Crystal	Symmetry	Method	Bulk-to-shear modulus ratio	P-wave velocity V_P [km/s]	Transverse sound velocity [km/s]	Debye-averaged speed of sound [km/s]	Debye temperature [K]	Amorphous limit of the lattice thermal conductivity [W m-1 K-1]
CaMnSiO4	Cmcm	r2SCAN+U	2.54	7.22	3.67	4.11	529	1.5